DD-PBE0 on HSE06 geometries run on GaN (gallium(III) nitride), vacancy–fluorine complex (V_Ga–F_N), charge +2, spin 3/2, about Cs symmetry, nucleus: Ga with 4 N at 1.93 to 1.94 Å, 1.94 Å from the atom with the most spin, mean of 2 alike (remark: a state with opposed spins is lower; the ground state is unsure) finished: ⁶⁹Ga quadrupole coupling constant = 9.16 MHz, ∫(ρ↑ − ρ↓) dV over the atom's Voronoi cell = -0.001 electrons
DD-PBE0 on HSE06 geometries run on InGaZnO4 (IGZO) (P2/m), oxygen–hydrogen complex (O_i–H_i), Ga and Zn ordered in rows, charge 0, spin 1/2, about C1 symmetry, nucleus: Ga with 4 O at 1.82 to 1.86 Å, 1.82 Å from the atom with the most spin (remark: this charge is never the stable one) finished: ⁶⁹Ga quadrupole coupling constant = -15.0 MHz, ∫(ρ↑ − ρ↓) dV over the atom's Voronoi cell = -0.006 electrons
r2SCAN on HSE06 geometries run on beta-gallium(III) oxide (C2/m), substitutional arsenic impurity at the oxygen site (As_O), charge 0, spin 1/2, on the O site with 3 Ga at a mean 1.91 Å, about Cs symmetry, nucleus: Ga with 5 O at 1.94 to 2.17 Å and 1 As at 2.34 Å, 2.34 Å from the atom with the most spin, mean of 2 alike (remark: this charge is never the stable one) finished: ⁶⁹Ga quadrupole coupling constant = -31.2 MHz, ∫(ρ↑ − ρ↓) dV over the atom's Voronoi cell = 0.024 electrons
r2SCAN on HSE06 geometries run on 4H-silicon carbide (P63mc), substitutional gallium impurity at the silicon site (Ga_Si), 4H polytype, charge 0, spin 1/2, on the hexagonal site of Si, about C1 symmetry, nucleus: Ga with 4 C at 1.98 to 2.06 Å, part of the defect, 2.06 Å from the atom with the most spin finished: ⁶⁹Ga quadrupole coupling constant = 23.1 MHz, ∫(ρ↑ − ρ↓) dV over the atom's Voronoi cell = 0.021 electrons